| Formula | Space group | Method | Remark | Mixing energy relative to BaTe and MgTe in the Fm-3m structure [meV atom⁻¹] |
|---|---|---|---|---|
| cubic Ba3MgTe4 | Pm-3m | r²SCAN | doubtful: the cell and its end members may not have kept one structure | 164.2 |
| BaMg3Te4 | Pm-3m | PET-OMAD-S (machine-learned potential) | doubtful: the cell and its end members may not have kept one structure | 213.0 |